Simulation summary

Cs2TlInI4 in No. 10 by r2SCAN with spin–orbit coupling → spin splitting ΔE_VB 0.00 meV, linear spin-splitting coefficient for holes 0.00 eV Å, conduction-band spin splitting Δ_c 0.00 meV, linear spin-splitting coefficient of the conduction band 0.00 eV Å
CaB9N in R-3m by r2SCAN with spin–orbit coupling → spin splitting ΔE_VB 0.00 meV, linear spin-splitting coefficient for holes 0.00 eV Å, conduction-band spin splitting Δ_c 0.00 meV, linear spin-splitting coefficient of the conduction band 0.00 eV Å
C30H8F10N4 in No. 2 by r2SCAN with spin–orbit coupling → spin splitting ΔE_VB 0.00 meV, linear spin-splitting coefficient for holes 0.00 eV Å, conduction-band spin splitting Δ_c 0.00 meV, linear spin-splitting coefficient of the conduction band 0.00 eV Å
Pb5S2I6 in C2/m by r2SCAN with spin–orbit coupling → spin splitting ΔE_VB 0.00 meV, linear spin-splitting coefficient for holes 0.00 eV Å, conduction-band spin splitting Δ_c 0.00 meV, linear spin-splitting coefficient of the conduction band 0.00 eV Å
Sr2OIF in No. 67 by r2SCAN with spin–orbit coupling → spin splitting ΔE_VB 0.00 meV, linear spin-splitting coefficient for holes 0.00 eV Å, conduction-band spin splitting Δ_c 0.00 meV, linear spin-splitting coefficient of the conduction band 0.00 eV Å
KNaSnS2 in No. 12 by r2SCAN with spin–orbit coupling → spin splitting ΔE_VB 0.00 meV, linear spin-splitting coefficient for holes 0.00 eV Å, conduction-band spin splitting Δ_c 0.00 meV, linear spin-splitting coefficient of the conduction band 0.00 eV Å
KAu(SeO4)2 in No. 12 by r2SCAN with spin–orbit coupling → spin splitting ΔE_VB 0.00 meV, linear spin-splitting coefficient for holes 0.00 eV Å, conduction-band spin splitting Δ_c 0.00 meV, linear spin-splitting coefficient of the conduction band 0.00 eV Å
AcHgIO6 in P312 by r2SCAN with spin–orbit coupling → spin splitting ΔE_VB 110 meV, conduction-band spin splitting Δ_c 0.00 meV